With rev-vdW-DF2, we obtain for N2 on N(CH3)2-precovered Mo(110) (4.5 N(CH3)2/nm²) (A = 1.12 nm²) a shortest bond from adsorbate N to surface Mo of 2.03 Å and a N-N bond length within the adsorbate of 1.32 Å.